First-principles data

Within HSE06, HgLiAs (F-43m) is found to have a calculated energy band gap of 0.00 eV. Within HSE06@PBE, zincblende InP (+2.4% uniaxial strain parallel to [110]) is found to have a calculated energy band gap of 1.19 eV. When unstrained InP (F-43m) is measured, the band gap is 1.35 eV (300 K).